Simulation summary

* Ir3Ru (space group Pm-3m): DFT-r2SCAN volumetric mass density 20.07 g/cm^3, average nearest-neighbor distance 2.706 angstrom, a-axis length 3.827 angstrom, average Ru-site bond length (12 nearest neighbors) 2.706 angstrom
* BaMgZn2 (space group Fm-3m): MACE-MPA-0 (machine-learned potential) stiffness matrix element C11 43.96 GPa, stiffness matrix element C12 18.14 GPa, stiffness matrix element C44 -3.59 GPa